DFT results

LuIn$_3$O$_4$F$_4$ (No. 1) by LDA (remark: doubtful: it includes the strain energy of another functional's geometry) => energy of mixing from InOF and LuOF in the P21/c structure 13.51 meV/atom